{"formula": "2H-tantalum disulphide", "case": "(0001) in-plane biaxial strain of +0.5%", "xc": "optB88-vdW", "D(E) averaged from about 0.2 eV below to about 0.2 eV above EF [states/eV per atom]": 0.830, "strain energy Es [meV per atom]": 0.915, "average in-plane stress (σxx + σyy)/2 (tensile > 0) [GPa]": 1.321}
{"formula": "LaRuPbSi", "sg": "P21/m", "case": "+1% uniaxial strain along [010]", "xc": "optB88-vdW", "D(E) averaged from about 0.2 eV below to about 0.2 eV above EF [states/eV per atom]": 0.402}
{"formula": "Mo₄W₄Ta", "sg": "I4/mmm", "xc": "LDA", "D(E) averaged from about 0.2 eV below to about 0.2 eV above EF [states/eV per atom]": 0.475}
{"formula": "RuIr", "sg": "Pmma", "xc": "r2SCAN+SOC", "D(E) averaged from about 0.2 eV below to about 0.2 eV above EF [states/eV per atom]": 0.921}
{"formula": "BaLaMn2S5", "sg": "P4/mmm", "xc": "OFR2", "D(E) averaged from about 0.2 eV below to about 0.2 eV above EF [states/eV per atom]": 0.219, "degree of spin polarisation around EF [%]": 43.29, "maximum local spin moment [μB]": 3.882}
{"formula": "Mn4FeNi3", "sg": "Pmmm", "case": "+2% uniaxial strain along [010]", "xc": "vdW-DF2", "D(E) averaged from about 0.2 eV below to about 0.2 eV above EF [states/eV per atom]": 1.111, "degree of spin polarisation around EF [%]": -7.95, "maximum local spin moment [μB]": 3.321}
{"formula": "Al₃CoPtRu", "sg": "P4mm", "case": "(001) in-plane biaxial strain of +1.5%", "xc": "r2SCAN", "D(E) averaged from about 0.2 eV below to about 0.2 eV above EF [states/eV per atom]": 0.285, "degree of spin polarisation around EF [%]": 1.46, "maximum local spin moment [μB]": 0.703}
{"formula": "V3MoN2", "sg": "P3m1", "xc": "r2SCAN+rVV10", "D(E) averaged from about 0.2 eV below to about 0.2 eV above EF [states/eV per atom]": 0.607}
{"formula": "PdCo₄Sc₅", "sg": "P4/mmm", "xc": "r2SCAN", "D(E) averaged from about 0.2 eV below to about 0.2 eV above EF [states/eV per atom]": 0.497}
{"formula": "2H-NbSe2", "sg": "P63/mmc", "case": "+4.5% uniaxial strain along [1-100], other dimensions held", "xc": "r2SCAN+SOC", "D(E) averaged from about 0.2 eV below to about 0.2 eV above EF [states/eV per atom]": 0.962}
{"formula": "Ni4Cu3", "sg": "I4/mmm", "xc": "PBEsol", "D(E) averaged from about 0.2 eV below to about 0.2 eV above EF [states/eV per atom]": 1.200, "degree of spin polarisation around EF [%]": -64.73, "Hill shear modulus [GPa]": 81.73, "modulus of elasticity (Hill average) [GPa]": 215.9, "elastic stiffness coefficient c11 [GPa]": 339.9, "elastic stiffness coefficient c12 [GPa]": 96.55}
{"formula": "InSc₂S", "sg": "R3m", "xc": "r2SCAN", "D(E) averaged from about 0.2 eV below to about 0.2 eV above EF [states/eV per atom]": 0.514, "⟨vF⟩ [10⁵ m/s]": 3.797}